Calculated properties

MnPbZnMgO₆ (#146) | PBEsol+DMFT | calculated band-gap energy: 1.79 eV
MoNb₄ (#87), (1 0 0)-oriented surface, 10.9 Å slab | DFT (r2SCAN) | calculated band-gap energy: 0.00 eV